Computed values

* (La, Al) co-substituted perovskite BaTiO3 (6 La on Ba sites and 6 Al on Ti sites per 8 formula units), one quasi-random cell, stress-free, space group Ama2, pseudocubic axes a ≤ b ≤ c: DFT (PBEsol) (remark: not checked against measurements) lattice constant a 3.822 Å, lattice parameter b 3.835 Å, c-axis length 3.835 Å, unit-cell volume per formula unit (V/Z) 56.22 Å^3, average bond angle at anions shared by neighboring octahedra 170.5 °, largest cell-angle deviation Δθ_max from 90° 0.1 °
* WS2 (space group P63/mmc), 2H polytype: r2SCAN+rVV10 lattice constant a 3.170 Å, c-axis length 12.481 Å
* layered hexagonal (held flat) Al0.75Sc0.25N with As on 2.08% of the anion sites, relaxed lattice parameters and positions (zero stress), one Al36Sc12N47As SQS, no configurational averaging: DFT-LDA (remark: not checked against measurements) a 3.386 Å, unit-cell parameter c 4.260 Å
* anatase-type TiO2 with Ti-site co-doping by 1 Y and 1 Sb per 16 formula units, most favorable arrangement found, C2 symmetry, no external stress, a ≤ b in the ideal anatase frame: DFT-LDA (remark: not checked against measurements) lattice constant a 3.774 Å, lattice parameter b 3.774 Å, c-axis length 9.671 Å, unit-cell volume per formula unit (V/Z) 34.43 Å^3, largest cell-angle deviation Δθ_max from 90° 0.1 °
* Ca-Ge codoped zincblende GaN with 12.5% and 12.5% of the cations replaced, respectively, relaxed lattice parameters and positions (zero stress), one Ga36Ca6Ge6N48 SQS, no configurational averaging: r2SCAN+rVV10 (remark: not checked against measurements) a 4.571 Å
* wurtzite GaN with Zn on 37.5% of the cation sites and Mo on 12.5% of the cation sites, stress-free, one quasi-random Ga24Zn18Mo6N48 cell: DFT-LDA (remark: not checked against measurements) a 3.197 Å, unit-cell parameter c 5.191 Å
* cubic zinc blende ZnO with Se replacing 4.17% of the anions, Zn48O46Se2 supercell, zero stress: r2SCAN meta-GGA (remark: not checked against measurements) a 4.595 Å
* Pca2₁ HfO2 with 6.25% Tb on cation sites, compensated by vacancies on 1.56% of O sites, relaxed lattice parameters and positions (zero stress), one Hf30Tb2O63 SQS, no configurational averaging: r2SCAN meta-GGA (remark: not checked against measurements) a 5.266 Å, lattice constant b 5.048 Å, unit-cell parameter c 5.091 Å
* scandium trialuminide (space group Pm-3m), L12, at an applied pressure of 4 GPa (hydrostatic): r2SCAN meta-GGA lattice constant a 4.030 Å [observed: Al3Sc (Cu3Au type, Pm-3m) at ambient pressure: a = 4.1 Å]
* Zn/W co-doped rocksalt GaN with 12.5% Zn and 4.17% W on the cation sites, relaxed lattice parameters and positions (zero stress), one Ga40Zn6W2N48 SQS, no configurational averaging: r2SCAN+rVV10 (remark: not checked against measurements) a 4.240 Å
* rocksalt MgO with 4 Mg replaced by Be in a supercell of 16 formula units, one quasi-random cell, (001) film clamped to the lattice of NbN, space group P1, pseudocubic axes a ≤ b: r2SCAN+rVV10 (remark: not checked against measurements; the rock-salt cell is far from its ideal form; the film keeps a shear from its dopants' order) lattice constant a 4.391 Å, lattice parameter b 4.399 Å, c-axis length 3.904 Å
* layered hexagonal (held flat) Al0.75Sc0.25N with Ca on 4.17% of the cation sites and O on 4.17% of the anion sites, stress-free, one quasi-random Al34Sc12Ca2N46O2 cell: r2SCAN+rVV10 (remark: not checked against measurements) a 3.409 Å, unit-cell parameter c 4.317 Å